Calculated properties

[rev-vdW-DF2] clean Ru(0001), ordered monolayer of the carboxylic acid C13H26O2 (R-COOH → RCOO* + ½ H2, R = dodecyl), 1-molecule cell, 5.29 molecules/nm² (remark: not checked against measurements): average reaction energy per adsorbate (uncoated surface and gas as reference, negative = favourable) = -2.20 eV, areal reaction energy ΔE/A (uncoated surface and gas as reference, ΔE < 0 favorable) = -11.6 eV/nm², work function of the unfunctionalized surface = 5.35 eV
[optB88-vdW on rev-vdW-DF2 geometries] bare monoclinic HfO2(-111), ordered monolayer of the phosphonic acid C11H23O3P (R-PO(OH)2 → RPO3H* + H*, R = undec-10-enyl, H* on a surface anion) (remark: this kind of calculation missed its lab check; at one density or more, a proton has passed between the heads, so the equation gives their average form; at one density or more, protons moved, so the layer isn't quite the equation's product): surface coverage giving the lowest energy per molecule, out of 2.29 and 4.58 = 2.29 molecules/nm²